With GGA-PBEsol, we obtain for SmAg₂In [I4/mmm] an E_f of -0.31 eV per atom.
With rVV10, we obtain for ZrScAg8 [P4/m] an E_f of -0.13 eV per atom.
With HSE, we obtain for LaMo₅ [P4/mmm] an E_f of 0.35 eV per atom.
Calculations on HfTiSe2Te2 [P3m1] with DFT-LDA yield an E_f of -1.00 eV per atom.